At the r2SCAN+rVV10 level, AgIrK4Sn9 [Fmm2, No. 42] shows a K0 of 16 GPa.
According to PBEsol, AlCuLi [P3m1, No. 156] has a K0 of 81 GPa.
At the r2SCAN+rVV10 level, CsSc8Si2Te8 [P2/m] shows a K0 of 39 GPa.
At the r²SCAN level, orthorhombic O5TiY2 [Pnma, No. 62] shows a K0 of 148 GPa.
At the r²SCAN level, AsC2Cr2Ta [P63/mmc, No. 194] shows a K0 of 203 GPa.
According to r²SCAN, Ni7P2Zn [I4/mmm, No. 139] has a K0 of 199 GPa.
According to r²SCAN, CuGaPt2 [I4/mmm, No. 139] has a K0 of 214 GPa.
According to r²SCAN, AlBaNbO6Ra [F-43m, No. 216] has a K0 of 171 GPa.